Compound	System	Method	Remark	+2/+1 CTL referenced to the VBM of amorphous InGaZnO₄ [eV]	+2/0 CTL referenced to the VBM of amorphous InGaZnO₄ [eV]
an O vacancy with added 2 H near the interface of amorphous SiO2 on amorphous InGaZnO4 (model 2)	1.8 Å into the amorphous SiO2 from interface 2	r²SCAN	one site in one model; one charge is only metastable; the same calculation in HSE06 missed its lab check	3.25	2.04